First-principles data

crystal, symmetry, case, functional, remark, result
SrSnTeO6, No. 149, -, DFT (r2SCAN), -, θD from the mean sound velocity 407.0 K
InAlB2P4, No. 156, -, TASK, -, theoretical minimum direct band gap 0.459 eV
TiVAl, No. 107, -, TM, doubtful: it includes the strain energy of another functional's geometry, ΔHf -0.2 eV per atom
Ca8Ir, Fm-3m, -, SG4, -, aggregate compressional wave velocity VP 3.548 km s⁻¹; shear sound speed (polycrystalline) 1.911 km s⁻¹; θD from the mean sound velocity 189.1 K
CuCPS, No. 6, -, RPA@r2SCAN, -, configurational energy relative to the ordered R3m structure containing 40% unlike pairs -26.60 meV atom⁻¹
K2ZrCu2S4, No. 12, -, PET-OMat-S (machine-learned potential), -, ΔHf -1.1 eV per atom
Li7TaO6, No. 146, sheared by +3% between the [11-20] and [1-100] axes, vdW-DF-C09, doubtful, effective mass of electrons 2.56 m0
RuNiAl2, No. 123, -, DFT (PBEsol), -, electronic density of states near the Fermi level (within about 0.2 eV) 0.255 states/eV per atom; ⟨vF⟩ 5.862 10⁵ m/s
Ca2PdCuP2, No. 187, under biaxial strain of +2% in the (0001) plane, OFR2, -, volume per atom 19 A^3/atom
Fe2ZnGa, No. 139, -, PET-OMat-S (machine-learned potential), -, ΔHf 0.0 eV per atom
RuIn3, No. 136, +0.5% strain applied along the [100] axis, DFT (r2SCAN), -, volume per atom 23 A^3/atom
CdSnSSe, No. 186, -, rev-vdW-DF2, -, optical transition energy (median) 3.323 eV
PrAuO3, No. 167, -, r2SCAN+SOC, -, electronic density of states near the Fermi level (within about 0.2 eV) 0.654 states/eV per atom; maximum local spin moment 1.770 Bohr magnetons; highest atom-resolved orbital moment mL in absolute value 0.235 Bohr magnetons
KNiO6I, P312, -1.2% uniaxial strain along [0001], DFT (PBEsol), -, theoretical minimum direct band gap 1.236 eV
BaMgC2N4, R-3m, -, DFT (PBEsol), -, εs 16
Rh5Ge, No. 12, P = 6 GPa, DFT (PBEsol), -, volume per atom 13 A^3/atom
Cs3ScF6, No. 225, -, HSE06+BSE, -, binding energy of the lowest zero-momentum exciton 2.320 eV; energy of the first bright exciton 6.214 eV; photon energy at which the absorption coefficient reaches 10 μm⁻¹ 6.665 eV; reflectance R at λ = 589 nm 4.746 %; 589 nm refractive index 1.557
LaPtGa2, Cmcm, -, vdW-DF-C09, -, theoretical bandgap energy 0.0 eV
Zn4S3Te, No. 6, -, Stillinger-Weber (force field), without LO-TO splitting, highest phonon wavenumber at q = 0 (without LO–TO splitting) 447 cm⁻¹
ZnSnGePAs, No. 1, under biaxial strain of +2% in the (001) plane, DFT (r2SCAN), -, volume per atom 23 A^3/atom
Hf2PtSe6, R-3, -, rMS-RPBEl, doubtful: it includes the strain energy of another functional's geometry, ΔHf -0.9 eV per atom
Rh3PtCu4, No. 10, -, MACE-MPA-0 (machine-learned potential), -, B0 185 GPa
KAuTeSe2, No. 15, -, DFT (r2SCAN), -, volume per atom 31 A^3/atom
MgTaBi, No. 129, -, DFT (PBEsol), -, volume per atom 22 A^3/atom